Calculated properties

## wurtzite AlP (P6$_{3}$mc), uniaxial [1$\bar{1}$00] strain of +1%
DFT-PBEsol results
volume: 20.9 A^3/atom

## rutile HfO2 (P42/mnm), at 12 GPa
GLLB-SC results
calculated band gap: 7.09 eV
experiment: HfO2 (phase not stated): band gap = 5.6 eV (approximate, gate dielectric)

## rhombohedral Li$_{2}$NbBiO$_{6}$ (lithium niobium bismuth oxide) (R3)
DFT (LDA) results
directional harmonic mean hole mass ⟨1/m$_{h}$*⟩⁻¹: 1.982 m₀

## orthorhombic Ga$_{3}$AlP$_{4}$ (gallium aluminum phosphide) (Amm2), at 4.5 gigapascals
GW (G₀W₀@PBEsol) results
calculated band gap: 2.04 eV